Computed values

Compound; Case; Functional; Remark; Distance from Hf to its nearest bonded O neighbour [Å]; Longest Hf–O bond length [Å]; Distance from surface Hf to the bonded F atom of the adsorbate [Å]
bare monoclinic HfO2(001); "surface Hf atom (bonded to 6 O, and to F of the adsorbate; 1.2 Å below the adsorbate-free surface's top heavy atom) beside reacted MoF6 (split into F4Mo (on Hf and O) and 2 × F (on Hf)), coverage 0.95 per nm²"; r²SCAN+rVV10; "the surface is metastable, as it has a lower form; other products may be lower"; 1.99; 2.38; 2.24